| Formula | Space group | Case | Functional | Remark | Log10 of the solubility in I atoms per host atom (100 °C) | Log10 of the solubility in I atoms per host atom (400 °C) | Log10 of the solubility in I atoms per host atom (800 °C) |
|---|---|---|---|---|---|---|---|
| Ni | Fm-3m | I trapped at a vacancy, ferromagnetic, vacancies in equilibrium, under 1 bar of I2, if no compound forms | RPBE | not checked against measurements | -41.9 | -25.3 | -17.5 |
| iridium dioxide (IrO<sub>2</sub>) | P4<sub>2</sub>/mnm | I<sub>i</sub>, at 1 bar I2, assuming no compound formation | PBEsol on rescaled r2SCAN geometries | not checked against measurements; the small cell strains the interstitial, raising its energy | -117.0 | -67.2 | -44.0 |
| aluminium (Al) | Fm-3m | I trapped at a vacancy, vacancies in thermal equilibrium, I2 partial pressure of 1 bar, neglecting compound formation | PBEsol on rescaled r2SCAN geometries | not checked against measurements | -36.5 | -22.2 | -15.5 |